First-principles data

HSE06 hybrid DFT predicts that Mg on Si's site next to interstitial F in 4H-SiC (P63mc) (4H polytype, charge 0, spin 1/2, on the quasi-cubic site of Si, about Cs symmetry, nucleus: Si with 4 C at 1.85 to 1.90 Å, 1.85 Å from the atom with the most spin, mean of 2 alike) has a net spin within the atom's Voronoi cell of -0.001 electrons, a s-orbital spin population in the atom's PAW sphere of -0.003 electrons, a site-projected net spin of p character (PAW sphere) of -0.009 electrons and an atomic d spin population ρd (PAW sphere) of 0.008 electrons.
DD-PBE0 on HSE06 geometries gives the F(O)–Zr(Y) center in cubic yttrium oxide (charge +1, spin 1/2, on the Y site with 6 O at a mean 2.28 Å, about C1 symmetry, nucleus: Y with 6 O at 2.25 to 2.34 Å, 3.48 Å from the atom with the most spin) a net spin within the atom's Voronoi cell of 0.004 electrons.
PBEsol on HSE06 geometries predicts that the Zn(Sn)–H(i) center in rutile tin dioxide (charge 0, spin 1/2, about C1 symmetry, nucleus: Sn with 6 O at 2.05 to 2.08 Å, 4.85 Å from the atom with the most spin) has a net spin within the atom's Voronoi cell of 0.000 electrons.
PBEsol on HSE06 geometries predicts that C on Si's site next to Ge on Si's site in beta-Si3N4 (P63/m) (charge -1, spin 1/2, about C1 symmetry, nucleus: Si with 4 N at 1.72 to 1.74 Å, 2.49 Å from the atom with the most spin) has a net spin within the atom's Voronoi cell of 0.037 electrons.
PBEsol on HSE06 geometries predicts that the Nb(Hf)–Si(Hf) center in monoclinic hafnium oxide (charge 0, spin 1/2, about C1 symmetry, nucleus: Hf with 7 O at 2.05 to 2.25 Å, 3.42 Å from the atom with the most spin) has a net spin within the atom's Voronoi cell of 0.011 electrons.
HSE06 hybrid DFT gives the Hf(La)–Zr(La) center in hexagonal lanthanum oxide (charge +1, spin 1/2, about Cs symmetry, nucleus: La with 7 O at 2.39 to 2.83 Å, 5.09 Å from the atom with the most spin) (remark: this charge is never the stable one) a net spin within the atom's Voronoi cell of 0.038 electrons, a site-projected net spin of p character (PAW sphere) of 0.001 electrons, an atomic d spin population ρd (PAW sphere) of 0.015 electrons and a f-projected spin magnetization within the atom's PAW sphere of 0.005 electrons.
HSE06 hybrid DFT predicts that Au on Si's site next to Sb on Si's site in diamond cubic Si (Fd-3m) (charge -1, spin 1/2, about Cs symmetry, nucleus: Si with 4 Si at 2.34 to 2.36 Å, 5.82 Å from the atom with the most spin, mean of 2 alike) has a net spin within the atom's Voronoi cell of 0.014 electrons, a s-orbital spin population in the atom's PAW sphere of 0.001 electrons and a site-projected net spin of p character (PAW sphere) of 0.005 electrons.
DD-PBE0 on HSE06 geometries predicts that Ga on As's site next to O on As's site in zinc-blende GaAs (F-43m) (charge 0, spin 1/2, about C1 symmetry, nucleus: Ga with 3 As at 2.44 to 2.49 Å and 1 Ga at 2.50 Å, 2.5 Å from the atom with the most spin) has a net spin within the atom's Voronoi cell of 0.170 electrons.
DD-PBE0 on HSE06 geometries predicts that the Ru(Ge) defect in tetragonal germanium dioxide (charge 0, spin 1, about D2h symmetry, nucleus: Ru with 6 O at 1.95 Å, part of the defect and with the most spin) has a net spin within the atom's Voronoi cell of 1.502 electrons.
DD-PBE0 on HSE06 geometries predicts that the Co(Ge) defect in diamond-cubic germanium (at the measured lattice, charge 0, spin 1/2, about C3v symmetry, nucleus: Ge with 4 Ge at 2.44 to 2.45 Å, 4.01 Å from the atom with the most spin, mean of 3 alike) (remark: may be spin-contaminated) has a net spin within the atom's Voronoi cell of 0.014 electrons.
PBEsol on HSE06 geometries predicts that the Si(Hf)–Si(Hf) center in hafnon (hafnium silicate) (charge +1, spin 1/2, about C1 symmetry, nucleus: Hf with 8 O at 2.11 to 2.28 Å, 4.55 Å from the atom with the most spin) has a net spin within the atom's Voronoi cell of -0.001 electrons.
r²SCAN on HSE06 geometries predicts that the Cl(O)–H(i) center in monoclinic zirconia (P21/c, no. 14) (charge +1, spin 1/2, on the O site with 3 Zr at a mean 2.09 Å, about C1 symmetry, nucleus: Zr with 6 O at 2.11 to 2.27 Å and 1 Cl at 2.44 Å, with the most spin) (remark: this charge is never the stable one) has a net spin within the atom's Voronoi cell of 0.397 electrons.
r²SCAN on HSE06 geometries predicts that the V(P)–H(i) center in 3C-gallium phosphide (charge +1, spin 1/2, about Cs symmetry, nucleus: P with 4 Ga at 2.34 to 2.36 Å, 2.34 Å from the atom with the most spin) (remark: this charge is never the stable one) has a net spin within the atom's Voronoi cell of 0.067 electrons.
DD-PBE0 on HSE06 geometries gives Mg on Hf's site next to W on Hf's site in HfZrO4 (Pc) (polar orthorhombic phase, Hf and Zr in alternate (001) planes, charge -2, spin 1, about C1 symmetry, nucleus: Zr with 7 O at 2.03 to 2.26 Å, 3.4 Å from the atom with the most spin) a net spin within the atom's Voronoi cell of 0.006 electrons.
PBEsol on HSE06 geometries gives the C(O)–Y(Al) center in corundum (alumina) (charge +1, spin 1/2, about C1 symmetry, nucleus: Y with 6 O at 2.06 to 3.06 Å and 1 C at 2.49 Å, part of the defect, 2.49 Å from the atom with the most spin) (remark: a lower, rearranged state exists) a net spin within the atom's Voronoi cell of 0.045 electrons.
DD-PBE0 on HSE06 geometries gives the Mg(Al)–Y(Al) center in wurtzite aluminum nitride (charge +1, spin 1, about C1 symmetry, nucleus: Y with 5 N at 2.14 to 2.83 Å, part of the defect, 2.19 Å from the atom with the most spin) a net spin within the atom's Voronoi cell of 0.054 electrons.